rhombohedral LiScO2 (lithium scandium oxide) (R-3m, #166), neutral oxygen-site vacancy by r2SCAN -> total magnetic moment difference (cell with one vacancy minus perfect cell) 0.00 μB
monoclinic Bi3CeS6 (P21/m, #11) by r2SCAN+rVV10 -> bulk modulus B 47 GPa
triclinic WSn8Al15O32 (P1, #1) by r2SCAN -> shear modulus 34 GPa, modulus of elasticity 84 GPa
tetragonal ZnSrAsF (P4/nmm, #129) by HSE06 -> calculated band gap E_g 1.50 eV
orthorhombic CuIrLa (Pnma, #62) by r2SCAN -> net magnetic moment μ 0.00 μB/atom
ZnInON (Pca21) by HSE06 -> net magnetic moment μ 0.00 μB/atom
hexagonal Bi3OSe3 (P63/m, #176) by r2SCAN+rVV10 -> calculated band gap E_g 0.00 eV
rhombohedral BaNa16Rb2 (R3m, #160) by r2SCAN+rVV10 -> ΔH_f 0.02 eV/atom
cubic Rh3Gd (Pm-3m, #221) by r2SCAN -> mean atomic volume 16.4 Å3/atom
rhombohedral La4Ba3O9 (R3, #146), lithium at an interstitial site by r2SCAN, against HSE06's band edges -> defect donor level below the conduction band edge 0.57 eV, energy separation between the deepest defect level and the nearest band edge 0.57 eV
Tl2CaSe2 (Ibam) by r2SCAN+rVV10 -> mean atomic volume 31.5 Å3/atom
V4S9Br4 (P4/nmm) by r2SCAN -> ΔH_f -0.91 eV/atom